Sn diffusion along the coincidence interface of Cu(111) with bcc Ta(110), 14:10 coincidence cell, rotation angle 10.2°, Ta strained by 3.1% and -2.7% / PBEsol (remark: the same calculation in r2SCAN missed its lab check; an idealized interface; may depend on the cell's width) / activation energy for diffusion along [1̄01] (including any defect formation energy): 1.71 eV / activation energy for diffusion along [12̄1] (including any defect formation energy): 1.71 eV / activation energy difference relative to bulk diffusion, along the easiest direction: -0.07 eV / difference between grain-boundary and bulk activation energies plus segregation energy (lowest-barrier direction): -0.49 eV
Ru(0001), with a quarter layer of O in hcp hollows (2×2), band of the antisymmetric N-C stretch of CH3 bonded to N (the higher in wavenumber of 2 such; 2 modes per cell) at the reacting site after the step Ti(NMe2)4 → Ti(NMe2)3* + NMe2*, 1.0 nm² cell / rev-vdW-DF2 (remark: such values missed their lab check in r2SCAN+rVV10; the product may have lower forms) / harmonic freq. (intensity-weighted avg.): 1137 cm^-1